{"formula": "cobalt nickel germanide (Co3NiGe4)", "sg": "C2/m, monoclinic", "xc": "r2SCAN", "bulk modulus B0 [GPa]": 164}